Computed values

monoclinic NiTi, -2% uniaxial strain parallel to [100] | GGA-PBEsol | longest Ni–X distance (X = first-shell neighbor) 2.827 Å | mean transverse strain ε_trans 0.662 %
NiCu2Sn4 [No. 12], +1% uniaxial strain parallel to [001] | r²SCAN | longest Ni–X distance (X = first-shell neighbor) 2.817 Å | mean transverse strain ε_trans -0.339 %
Ni3Sn4 [No. 12], external pressure of 10 GPa | r²SCAN | longest Ni–X distance (X = first-shell neighbor) 2.676 Å | volumetric change -7.152 %
TiNi5 [No. 65], -3% uniaxial strain parallel to [001] | r²SCAN | longest Ni–X distance (X = first-shell neighbor) 2.551 Å | mean transverse strain ε_trans 1.211 %
MgHg3RhNi [No. 12], external pressure of 4 GPa | r²SCAN | longest Ni–X distance (X = first-shell neighbor) 2.883 Å | volumetric change -3.879 %
La2NiZn [No. 38], (001) biaxial strain, ε = +1.5% | r²SCAN | longest Ni–X distance (X = first-shell neighbor) 3.217 Å | strain along the (001) plane normal -1.960 %
NiAuIn [Imma] | r²SCAN | longest Ni–X distance (X = first-shell neighbor) 2.765 Å
Na2NiZnO4 [No. 10], +1.2% uniaxial strain parallel to [100] | r²SCAN | longest Ni–X distance (X = first-shell neighbor) 1.925 Å | mean transverse strain ε_trans -0.280 %